DFT results

Within RPBE against the same mixture, F₂₄Lu₄Na₇Rb₅ (space group P2, #3) (compare: mixture) is found to have a RPBE formation energy with respect to the mixture of competing phases of 2 meV atom⁻¹. GaHfMo₈ (space group R3̄m, #166) (compare: mixture) was studied in RPBE against the same mixture, where its RPBE formation energy with respect to the mixture of competing phases equals 73 meV atom⁻¹.